Simulation summary

- Ag2HgSnF8 [P2/m]: r²SCAN electron density of states mass 0.56 m_e, effective density of conduction states at 300 K 1.1e+19 per cm³, distance to the next conduction band 2.65 eV, hole mass 6.6 m_e, hole density of states mass 12 m_e, effective density of valence states at 300 K 9.9e+20 per cm³
- Na4Se5U [No. 87]: HSE06 calculated least direct gap 1.63 eV, calculated band gap with spin-orbit coupling 1.20 eV, calculated least direct gap with spin-orbit coupling 1.23 eV
- As5HfSc4 [No. 71]: r²SCAN band centre from the Fermi level (filled shells, As 4p) -3.27 eV
- ScO (scandium monoxide) [No. 166]: r²SCAN electrons per atom (filled shells, Sc 3d) 1.4, band centre from the Fermi level (filled shells, Sc 3d) -3.94 eV, electrons per atom (filled shells, O 2p) 5.0, band centre from the Fermi level (filled shells, O 2p) -5.71 eV
- GeNi2Yb [No. 194]: r²SCAN unscreened plasma energy of free electrons 4.73 eV, least unscreened plasma energy over polarisations 3.73 eV, lowest plasmon 14.17 eV, plasmonic quality −ε1/ε2 at 633 nm 0.61, sunlight absorbed by an opaque piece 37 %, daylight through a 10 nm film 43 %
- Ag6ScZr [No. 12]: r²SCAN states at the Fermi level per eV per atom of its element (Sc 3d) 1.01, states at the Fermi level per eV per atom of its element (Zr 4d) 1.30, states at the Fermi level per eV per atom of its element (Ag 4d) 0.056
- Nb5Se8 [No. 12]: r²SCAN states at the Fermi level per eV per atom of its element (Nb 4d) 0.73, states at the Fermi level per eV per atom of its element (Se 4p) 0.12
- AlLaRu [No. 62]: r²SCAN volume 20.7 Å³/atom
- CoPt3Te8 [No. 12]: r²SCAN+rVV10 states at Fermi level with spin-orbit coupling 0.20 per eV per atom
- Zr5InSb2 [I4/mcm]: r²SCAN resistivity times mean free path along worst axis 49.1 ×10⁻¹⁶ Ω m²
- Cu2Ga3Sr2 [No. 12]: r²SCAN permittivity at 633 nm (ε1) -4.8, permittivity at 633 nm (ε2) 18
- CuN2STi4 [No. 187]: r²SCAN interband ε2 (0.5 eV) 52, interband ε2 (0.75 eV) 66, interband ε2 (1 eV) 53, interband ε2 (1.25 eV) 34, interband ε2 (1.5 eV) 21, interband ε2 (2 eV) 18
- BiDy2Rb3Te6 [No. 12]: r²SCAN+rVV10 mean electron mass 0.93 m_e
- Hg2CdSe3 [Cc]: r²SCAN+rVV10 shear modulus 13.1 GPa, Young's modulus 36.3 GPa, Poisson ratio 0.39, density 7.21 g/cm³, hydrostatic bulk modulus 53.5 GPa, universal anisotropy index 1.5
- CoIr6Rh5 [No. 71]: r²SCAN states at the Fermi level 1.03 per eV per atom
- NiO9Pu2Rb3 [No. 164]: r²SCAN+U site moments (Ni) 1.65 μB
- BaNiSn3 [Pmn21]: r²SCAN resistivity times mean free path along worst axis 77.9 ×10⁻¹⁶ Ω m²
- FeSSe [No. 31]: r²SCAN elastic constant (C44) 129 GPa, elastic constant (C55) 89.6 GPa, elastic constant (C66) 127 GPa
- C2GaNb4Sb [No. 187]: r²SCAN resistivity times mean free path along worst axis 34.4 ×10⁻¹⁶ Ω m²
- CSe5Zr4 [No. 12]: r²SCAN electrons per atom (filled shells, Zr 4d) 2.8, electrons per atom (filled shells, C 2p) 3.4, band centre from the Fermi level (filled shells, C 2p) -3.21 eV, electrons per atom (filled shells, Se 4p) 4.5, band centre from the Fermi level (filled shells, Se 4p) -3.08 eV
- SnGe2Si [I-42d]: r²SCAN shifted to the HSE06 gap refractive index at long wavelengths 3.87, electronic permittivity 14.9, refractive index at 589 nm 5.71, birefringence at long wavelengths 0.038, birefringence at 589 nm 0.190, onset of direct absorption at 1 per μm 1.20 eV
- La6NPd2Pt [No. 14]: r²SCAN mean Bader charge (La) 1.21 e, mean Bader charge (Pd) -1.81 e, mean Bader charge (Pt) -1.80 e, mean Bader charge (N) -1.84 e
- Cs2ThCl8 [C2/m]: r²SCAN+rVV10 hole mass (along b) 3.8 m_e, hole mass (at 17° from the normal to the bc plane) 4.3 m_e, hole mass (at 17° from c) 9.3 m_e
- LiTa6O15 [Pmc21]: r²SCAN volume 13.3 Å³/atom